Simulation summary

cubic ordered Zn0.75Cd0.25Te (P-43m) was studied in HSE06+D3(BJ) (remark: doubtful: it includes the strain energy of another functional's geometry), where its energy of mixing from CdTe and ZnTe in the F-43m structure equals 8.707 meV/atom.
Within Stillinger-Weber (force field), tetragonal ordered Zn0.5Cd0.5Te (P-4m2) is found to have an energy of mixing from CdTe and ZnTe in the F-43m structure of 10.39 meV/atom.